Simulation summary

[r²SCAN] tetragonal BaO2 in I4/mmm, +0.75% uniaxial strain along [001]: minimum optical phonon frequency ω_min at the Γ point (imaginary modes negative) = 166.2 cm-1, ⟨ε∞⟩ = 3.344, long-wavelength index of refraction (isotropic average) = 1.829, extraordinary minus ordinary refractive index = 0.057 [expt.: unstrained BaO2 (I4/mmm): refractive index 1.775 (at 589 nm, middle principal value)]
[GGA-PBEsol] PdAuCuIn in Pmmm: heat of formation = -0.27 eV atom⁻¹
[PET-MAD-S 1.6 (machine-learned potential)] AgGaSTe in Cc: heat of formation = -0.48 eV atom⁻¹
[LAK] Sn4P5N3 in R3 (remark: doubtful: it includes the strain energy of another functional's geometry): heat of formation = 0.23 eV atom⁻¹
[r²SCAN] ZrPd2O6 in P-31m, +1% [1-100] uniaxial strain, lateral dimensions fixed: static k value = 23.9
[PET-OMAD-S+D3(BJ) (machine-learned potential)] beta-AgAlO2, +3.6% [001]/[010] shear strain: E_strain = 1.482 meV/atom, shear stress τ = 1.130 GPa
[GGA-PBEsol] SrBi2O6 in P-31m: polycrystalline shear modulus in the Voigt-Reuss-Hill approximation = 35.83 GPa, polycrystalline Young's modulus (Hill) = 93.48 GPa, C11 = 170.4 GPa, C12 = 90.22 GPa, C13 = 47.93 GPa
[GGA-PBEsol] MnPt5 in Cmmm: heat of formation = -0.21 eV atom⁻¹
[PBEsol+DMFT] TaRh in P4/mmm: largest local d moment surviving at long times in the paramagnet = 0.034 μ_B, max. d-shell μ_inst = 1.252 μ_B, quasiparticle mass renormalization = 1.034
[GGA-PBEsol] SbInS3 in P21/m: cell volume per atom = 24.2 Å³ per atom
[r²SCAN] LaCu2Ga3 in P6/mmm: cell volume per atom = 17.3 Å³ per atom
[GGA-PBEsol] ordered Mg0.2Zn0.8Te0.8S0.2 in I-4: calculated VBM–CBM gap = 1.44 eV